Computed values

Al1 Ga1 S2 Se1 [Cm] | PET-OMAD-S (machine-learned potential) | polycrystalline shear modulus in the Voigt-Reuss-Hill approximation 31.40 GPa | polycrystalline Young's modulus (Hill) 81.58 GPa | Γ-point frequency of the computational cell's topmost phonon branch 437.4 cm^-1 | ΔE<sub>mix</sub> vs. Cm GaAlS<sub>3</sub> and Cm GaAlSe<sub>3</sub> -0.372 meV per atom | Poisson's ratio from the Hill-averaged bulk and shear moduli 0.299 | polycrystalline longitudinal sound velocity 5.211 km s⁻¹